Simulation summary

We ran HSE06 on B on Al's site next to C on N's site in wurtzite AlN in P63mc (charge 0, spin 1/2, about C1 symmetry, nucleus: N with 4 Al at 1.89 to 1.91 Å, 3.03 Å from the atom with the most spin) and found that its net p spin on the atom (in its PAW sphere) is 0.036 electrons.
When an yttrium-for-hafnium substitution next to a copper interstitial in baddeleyite-type hafnium oxide (charge -1, spin 1/2, about C1 symmetry, nucleus: O with 1 Cu at 1.97 Å and 3 Hf at 2.12 to 2.16 Å, 1.97 Å from the atom with the most spin) is calculated with HSE06 (remark: this charge is never the stable one), the net p spin on the atom (in its PAW sphere) is 0.055 electrons.
When a carbon-for-aluminum substitution next to a zinc-for-aluminum substitution in sapphire (alumina) (charge -1, spin 1/2, about C1 symmetry, nucleus: O with 1 C at 1.40 Å and 3 Al at 1.97 to 2.12 Å, 1.4 Å from the atom with the most spin) is calculated with HSE06, the net p spin on the atom (in its PAW sphere) is 0.036 electrons.